Computed values

a free-standing (100) film of 6 cation layers cut from brookite (Pbca) TiO2, indexed on a 9.2 × 5.4 × 5.1 Å cell, with 1 H2O taken up on each face per 28 Å² cell; PBEsol on r2SCAN+rVV10 geometries (remark: not checked against measurements; these methods wrongly put other TiO2 phases below rutile); energy relative to the bulk rutile (P42/mnm) phase and free H2O at 0 K 34.7 meV per cation; energy of the crystal that it was cut from relative to the bulk rutile (P42/mnm) phase -41.9 meV per cation